formula	system	theory	remark	result
hydroxylated monoclinic HfO2(-111), with 2.3 terminal OH and 2.3 bridging OH per nm²	reaction O-Hf(MeCp)2(OMe)* + H2O → O-Hf(MeCp)2(OH)* + MeOH (co-reactant's ligand exchange; following O-H* + Hf(MeCp)2Me(OMe) → O-Hf(MeCp)2(OMe)* + CH4; the grafted Hf is bonded to one O of the surface), 1.31 nm² cell	rev-vdW-DF2//r2SCAN+rVV10	not checked against measurements	adsorption energy before reaction (negative if bound) -1.10 eV; reaction energy (from the separated reactants to the separated products) -0.01 eV; reaction energy (from the separated reactants to the separated products, at the best site found) -0.20 eV; reaction energy (from the separated reactants to the adsorbed products, before desorption) -0.48 eV; desorption energy of the gaseous product 0.47 eV
amorphous MoO3 slab with a surface OH density of 4.1 per nm², modeling the native oxide on molybdenum	reaction [C2H5O]* + Hf(NMe2)4 → NMe2* + [C2H5O]Hf(NMe2)3 (Hf(NMe2)4 = tetrakis(dimethylamido)hafnium) at a full inhibitor layer of ethanol (bound by EtOH + OH* → C2H5O* + H2O; 3.4 per nm²), 1.46 nm² supercell, gas pressure 10 Pa	transition-state theory on optB88-vdW//r2SCAN+rVV10	not checked against measurements; from a constrained structure, not a true saddle; its electronic state is in doubt; one patch of a glass that a learned potential made; with estimated vibrations	Arrhenius activation energy of the reaction from the adsorbed state (250 °C) 0.20 eV; log10 of the rate constant of the reaction from the adsorbed state in s⁻¹ (250 °C) 11.2
amorphous In-Zn oxide (In:Zn = 1:1)	O atom (bonded to 4 Zn; 3.92 Å from the defect) at an O vacancy holding one H (charge +1; as H on metal; the missing O was bonded to 1 In and 3 Zn; nearest metals Zn at 1.7 Å, In at 2.2 Å, Zn at 2.4 Å, Zn at 2.5 Å and In at 3.3 Å)	HSE06 on r2SCAN geometries	such values missed their lab check; a learned potential made the glass	quadrupole coupling C_Q of ¹⁷O 2.15 MHz
gas-phase reaction GaBr3 + NH3 → GaBr2(NH2) + HBr	-	PBE0-D3(BJ)//ωB97M-V	not checked against measurements; the saddle lies below the separated products; the barrier from the reactants' complex may be much higher	activation enthalpy at 298 K (one step, from separated reactants) 46.7 kJ/mol